Computed values

BaScAs (No. 129), Pb_As, 1-in-8 replacement by hybrid DFT (HSE06) -> ΔE_sub 1.94 eV
Hf₂TiV₂S₁₀ (No. 164), Fe_V, 1-in-6 replacement by rVV10 -> ΔE_sub 1.83 eV
Cr3Ir (Pm-3n), Ag substituting for Ir, 1 in 8 by DFT (PBEsol) -> ΔE_sub 2.59 eV
TiAg₄ (No. 12), W_Ti, 1-in-6 replacement by optB88-vdW (remark: doubtful: it includes the strain energy of another functional's geometry) -> ΔE_sub 3.31 eV
Y₄GaTeSe₂ (No. 10), Sn_Ga, 1-in-4 replacement by hybrid DFT (HSE06) -> ΔE_sub -0.33 eV
MgZn₃Se₃Te (No. 160), In_Zn (site 3 of 3), 1-in-12 replacement by DFT (r2SCAN) -> ΔE_sub 1.61 eV
bcc Fe (No. 229), Pd_Fe, 1-in-32 replacement by DFT (r2SCAN) -> ΔE_sub -0.31 eV
Rh₃NiZn₄ (No. 123), Ir_Rh (8-fold site), 1-in-12 replacement by DFT (PBEsol) -> ΔE_sub 0.53 eV
Nb2C (P-3m1), Na substituting for Nb, 1 in 18 by hybrid DFT (HSE06) -> ΔE_sub 4.49 eV
Sc₅Ge₃ (No. 193), Mo_Sc (8-fold site), 1-in-20 replacement by PET-OMat-S (machine-learned potential) -> ΔE_sub 1.36 eV
Y₂Pt₄Ga₃Si (No. 115), As_Si, 1-in-4 replacement by hybrid DFT (HSE06) -> ΔE_sub 0.51 eV
HfRhCuZn (F-43m), Nb substituting for Hf, 1 in 8 by DFT (r2SCAN) -> ΔE_sub 0.92 eV
LiNbO3-type ZnTiO₃, Ca_Zn, 1-in-8 replacement by DFT (PBEsol) -> ΔE_sub -3.49 eV
InAlAsSb (No. 6), Se_Sb (next to 1 Al and 3 In), 1-in-6 replacement by hybrid DFT (HSE06) (remark: doubtful) -> ΔE_sub -0.17 eV
C15 TaCo2 (Fd-3m), W substituting for Co, 1 in 16 by DFT (r2SCAN) -> ΔE_sub 0.51 eV
SrCaRh₂Ge₂ (No. 99), Cd_Ca, 1-in-4 replacement by DFT (r2SCAN) -> ΔE_sub 1.14 eV
rhombohedral BaBiO3 (R-3), Ga substituting for Bi (site 1 of 2), 1 in 6 by SG4 (remark: doubtful: it includes the strain energy of another functional's geometry) -> ΔE_sub -1.09 eV
SbS₂, Se_S (next to 1 Sb) in a sheet, 1-in-20 replacement by MACE-MPA-0 (machine-learned potential) -> ΔE_sub 0.02 eV
V₃W (No. 123), Nb_W, 1-in-8 replacement by r2SCAN-L (remark: doubtful: it includes the strain energy of another functional's geometry) -> ΔE_sub 0.41 eV
ZrRu₃C (No. 221), Y_Zr, 1-in-8 replacement by r2SCAN+D3(BJ) -> ΔE_sub 0.35 eV
LuScO₃ (No. 194), La_Sc, 1-in-6 replacement by DFT (r2SCAN) (remark: doubtful: two programs disagree under PBEsol) -> ΔE_sub 1.58 eV
Hf₄SSe₃Te₄ (No. 6), Ta_Hf (site 3 of 4), 1-in-8 replacement by BEEF-vdW (remark: doubtful: it includes the strain energy of another functional's geometry) -> ΔE_sub 2.03 eV
ZrNb₅C₅ (No. 2), Hf_Nb (site 2 of 3), 1-in-15 replacement by r2SCAN+SOC (remark: doubtful: it includes the strain energy of another functional's geometry) -> ΔE_sub -0.60 eV
La₂Ir₄CuP₃ (No. 115), As_P (5-fold site), 1-in-9 replacement by hybrid DFT (HSE06) (remark: doubtful: it includes the strain energy of another functional's geometry) -> ΔE_sub 0.51 eV